{"formula": "a shorted capacitor of polar (Pca21) Hf0.5Zr0.5O2 (111) between Ru(0001) electrodes", "case": "6 cation planes thick, ordered alloy, hcp Ru strained to fit the film, abrupt single-domain model, polarization counted from cubic fluorite, polarized from bottom to top, with one O vacancy just above cation plane 5 from the bottom (by its place in the cubic fluorite), on a site that is fourfold in the bulk, one per 45 Å², neutral cell", "xc": "LDA on r2SCAN+rVV10 geometries", "remark": "not checked against measurements", "vacancy creation energy referred to O2 at 0 K, with no correction [eV]": 6.12}